DFT results

Within r²SCAN, CeIrSi in P213 (remark: the magnetic order is undecided) is found to have a site magnetic moment (max.) of 0.92 μB, a magnetization of 0.00 T, a Fermi-level spin polarization magnitude of 0.00 % and an energy change from FM to the most stable non-FM ordering of -2 meV per magnetic atom.

orthorhombic Cr7Ho8SbO32 in I222 was studied in r2SCAN+U (remark: 4f moments left out), where its site magnetic moment (max.) equals 0.81 μB, its magnetization equals 0.13 T and its energy change from FM to the most stable non-FM ordering equals 4 meV per magnetic atom.

Within r2SCAN+rVV10, cubic Pd3CdP16F48 in F-43m (remark: the magnetic order is undecided) is found to have a site magnetic moment (max.) of 0.07 μB, a magnetization of 0.02 T and a Fermi-level spin polarization magnitude of 100 %.

rhombohedral NiMgGe2O6 in R3 was studied in r2SCAN+U, where its site magnetic moment (max.) equals 1.70 μB, its magnetization equals 0.00 T and its energy change from FM to the most stable non-FM ordering equals -2 meV per magnetic atom.

Within r2SCAN+U, Mn2SiO4 in Pnma is found to have a site magnetic moment (max.) of 4.26 μB, a magnetization of 0.00 T and an energy change from FM to the most stable non-FM ordering of -23 meV per magnetic atom. Measurements on it find an ordered moment of 5 μB (orthorhombic, for Mn, 4.2 K).

Within r²SCAN, orthorhombic FeB2O4 in Pbcn (remark: the magnetic order is undecided) is found to have a site magnetic moment (max.) of 3.29 μB, a magnetization of 0.00 T and an energy change from FM to the most stable non-FM ordering of -62 meV per magnetic atom.

orthorhombic PtSr6 in Pnma was studied in r²SCAN, where its site magnetic moment (max.) equals 0.02 μB, its magnetization equals 0.02 T and its Fermi-level spin polarization magnitude equals 9 %.

Within r2SCAN+rVV10, tetragonal ThHS in I4/mmm (remark: the magnetic order is undecided) is found to have a site magnetic moment (max.) of 0.18 μB, a magnetization of 0.11 T, a Fermi-level spin polarization magnitude of 18 % and an energy change from FM to the most stable non-FM ordering of 0.0 meV per magnetic atom.